DFT results

## near-interface C interstitial in nitrided SiO$_2$/4H-SiC on the polar faces, 5.9 Å into the 4H-SiC from interface 1, the Si face, (0001), of 4H-SiC against nitrided SiO2, bonded to 1 C + 2 Si at charge +2, bonded to 1 C + 3 Si at charge -2
HSE06 results
remark: one site in one model; this method missed its lab check
isotropic C-13 hyperfine coupling of the atom with the most spin (charge state +1): 22.9 MHz